Task: estimate the DFT (PBE) result for Au2InAl3 in Fmm2.
Answer: calculated bandgap 0.00 eV

Task: estimate the GW (G₀W₀@PBE) result for Al3GaSb4 in P-43m (pressurized to 6 GPa).
Answer: calculated bandgap 1.23 eV